DFT results

Calculations on the (001) surface of Fe$_4$ScSi$_2$ (P4$_2$/mnm) (5.6 Å thick film) with DFT (PBEsol) yield a net moment of 1.04 μB per atom.

With DFT (PBEsol), we obtain for the Cu$_\text{Ni}$ defect in cubic GdNiSb (substituted fraction x = 1/8) a lattice constant a of 6.321 Å, a mean distance from the doped site to its 8 nearest neighbours of 2.772 Å and a change in volume per atom of 0.551 %.